The Sr–F complex (Sr_Hf–F_O) in monoclinic HfO₂ (P2₁/c) (charge 0, spin 1/2, on the O site with 3 Hf at a mean 2.08 Å, about C1 symmetry, nucleus: F with 2 Hf at 2.07 to 2.20 Å and 1 Sr at 2.30 Å, part of the defect, 3.09 Å from the atom with the most spin) was studied in PBEsol on HSE06 geometries (remark: this charge is never the stable one; in a test radical the isotropic part was over 25% off the all-electron value), where its Fermi contact hyperfine constant for ¹⁹F equals -0.78 MHz and its anisotropic ¹⁹F hyperfine constant b (A∥ = a + 2b) equals 1.79 MHz.
A Mo atom (bonded to O and 4 Cl, and to O of the surface) of intact adsorbed MoOCl4 on bare anatase TiO2(101) (coverage 0.86 per nm²) was studied in r2SCAN ΔSCF on r2SCAN+rVV10 geometries (remark: not checked against measurements; partly dissociated, with a bond stretched by over 18%; at best metastable, as a reacted form is lower; less sure, as electrons probably drifted into a level that the hole pulls down; less sure for a transition metal in a compound), where its ΔBE(Mo 3d5/2) vs. Mo bonded to O and 4 Cl in MoOCl₄(g) equals -1.75 eV and its ΔE_FS(Mo 3d5/2) relative to Mo bonded to O and 4 Cl in gaseous MoOCl₄ equals -1.56 eV.
Within HSE06 on r2SCAN geometries, a Ga atom (bonded to 4 O at 1.84 to 1.90 Å) in amorphous mixed oxide of indium, gallium and zinc in the atomic proportions 2:3:1 (melt-quench model no. 5, without defects) (remark: such values missed their lab check; a learned potential made the glass) is found to have a C_Q(⁷¹Ga) of -15.7 MHz.
Within r2SCAN on r2SCAN+rVV10 geometries, a surface Si atom (bonded to 3 Ge, and to F of the adsorbate; 3.3 Å below the adsorbate-free surface's top heavy atom) beside reacted ClF3 (split into Cl (on Si) and 3 × F (on Si)) on Si₀.₅Ge₀.₅(100)(2×1) surface with one chlorine atom bonded to each end of every dimer (surface coverage 0.82 nm⁻²) (remark: one random arrangement of the alloy; other products may be lower) is found to have a ground-state Bader charge of Si of 1.14 e and a Bader charge on Si in the core-hole state, including the charge of the hole of 0.40 e.